- reaction Ir(EtCp)(cod)* → Ir(EtCp)* + cod* on Ir(100), cod: 1,5-cyclooctadiene: RPBE//rev-vdW-DF2 (remark: only an estimate, as no saddle converged) ETS − E(gas-phase reactant) 3.47 eV
- reaction Ru(CH2CHCHCH2)(PhEt)* → Ru(CH2CHCHCH2)* + PhEt* on Ru(10-15) precovered with 5.9 CO per nm², 1.69 nm² cell, PhEt: ethylbenzene: r²SCAN+rVV10//rev-vdW-DF2 (remark: the same calculation in rev-vdW-DF2 missed its lab check on clean surfaces' barriers; any barrier to entering the layer is left out; the saddle is mainly another motion than the bond's breaking; the top lies below the separated reactants or products) ETS − E(gas-phase reactant) -4.56 eV
- reaction Rh(C2H4)2(Cp)* → Rh(cyclo[CCHCHCHCH])(C2H4)2* + H* on Rh(211) precovered with 11.2 H per nm², slab cell with a surface area of 1.78 nm²: rev-vdW-DF2 (remark: this method missed its lab check on clean surfaces' barriers) ETS − E(gas-phase reactant) -1.56 eV
- MoO₂I₂* dissociation to MoO₂I* + I* on Al/Mo(321) with 5.4 Al atoms/nm², slab cell with a surface area of 1.11 nm²: optB88-vdW//rev-vdW-DF2 (remark: the same calculation in rev-vdW-DF2 missed its lab check on clean surfaces' barriers) ETS − E(gas-phase reactant) -5.62 eV, ΔETS relative to the clean surface (gas-phase reference for both) 1.08 eV